Computed values

| Crystal | Space group | Case | Theory | Remark | Result |
|---|---|---|---|---|---|
| 6H-CaAlSi | - | r2SCAN structure | GGA-PBEsol | - | ρ₀λ product along a (constant mean free path approximation) 17.0 ×10⁻¹⁶ Ω m²; ρ₀λ product along c (constant mean free path approximation) 41.2 ×10⁻¹⁶ Ω m²; ρ×λ figure of merit (constant mean free path, from the isotropic average of the conductivity tensor) 21.2 ×10⁻¹⁶ Ω m² |
| LaRh₃Ga₂ | P6/mmm, #191 | r2SCAN structure | r²SCAN | - | ρ₀λ product along a (constant mean free path approximation) 23.7 ×10⁻¹⁶ Ω m²; ρ₀λ product along c (constant mean free path approximation) 5.62 ×10⁻¹⁶ Ω m²; ρ×λ figure of merit (constant mean free path, from the isotropic average of the conductivity tensor) 11.4 ×10⁻¹⁶ Ω m² |
| TaIr | Pmma, #51 | r2SCAN structure, axes b < c < a | GGA-PBEsol | - | ρ₀λ product along a (constant mean free path approximation) 11.4 ×10⁻¹⁶ Ω m²; product of bulk resistivity and electron mean free path for current along b, with constant mean free path 6.58 ×10⁻¹⁶ Ω m²; ρ₀λ product along c (constant mean free path approximation) 9.76 ×10⁻¹⁶ Ω m²; ρ×λ figure of merit (constant mean free path, from the isotropic average of the conductivity tensor) 8.77 ×10⁻¹⁶ Ω m² |
| Sr₅Sn₃ | I4/mcm, #140 | r2SCAN structure | HSE | the structure isn't fully relaxed; its Fermi surface is small, so slight doping could change this greatly | ρ₀λ product along a (constant mean free path approximation) 744 ×10⁻¹⁶ Ω m²; ρ₀λ product along c (constant mean free path approximation) 543 ×10⁻¹⁶ Ω m²; ρ×λ figure of merit (constant mean free path, from the isotropic average of the conductivity tensor) 663 ×10⁻¹⁶ Ω m² |
| L12 Al₃Sc | - | r2SCAN structure | GGA-PBEsol | - | ρλ at constant λ 13.1 ×10⁻¹⁶ Ω m² |
| ZrNi2Al5 | I4/mmm | r2SCAN structure | HSE | - | ρ₀λ product along a (constant mean free path approximation) 13.5 ×10⁻¹⁶ Ω m²; ρ₀λ product along c (constant mean free path approximation) 30.9 ×10⁻¹⁶ Ω m²; ρ×λ figure of merit (constant mean free path, from the isotropic average of the conductivity tensor) 16.6 ×10⁻¹⁶ Ω m² |
| BaAl₂Ge₂ | I4/mmm, #139 | r2SCAN structure | r²SCAN | - | ρ₀λ product along a (constant mean free path approximation) 51.9 ×10⁻¹⁶ Ω m²; ρ₀λ product along c (constant mean free path approximation) 59.7 ×10⁻¹⁶ Ω m²; ρ×λ figure of merit (constant mean free path, from the isotropic average of the conductivity tensor) 54.2 ×10⁻¹⁶ Ω m² |
| Hf₂Al₃ | Fdd2, #43 | r2SCAN structure, axes c < a < b | GGA-PBEsol | - | ρ₀λ product along a (constant mean free path approximation) 20.7 ×10⁻¹⁶ Ω m²; product of bulk resistivity and electron mean free path for current along b, with constant mean free path 25.9 ×10⁻¹⁶ Ω m²; ρ₀λ product along c (constant mean free path approximation) 13.7 ×10⁻¹⁶ Ω m²; ρ×λ figure of merit (constant mean free path, from the isotropic average of the conductivity tensor) 18.7 ×10⁻¹⁶ Ω m² |